Within DFT (PBE), Ag2InSn [P-6m2] (+1.5% uniaxial strain parallel to [0001]) (remark: doubtful) is found to have an avg. Fermi velocity v_F of 9.275 10⁵ m/s.